According to r2SCAN, Cl at the Σ5 (310)[001] symmetric tilt grain boundary in bcc W (replacing W, 3.15 solute atoms per nm²) (remark: the solute changed the boundary's structure) has a shortest Cl-W distance of 2.35 Å, a Bader charge of the Cl solute of -0.80 e and an expansion normal to the boundary, relative to the clean one of 0.06 Å.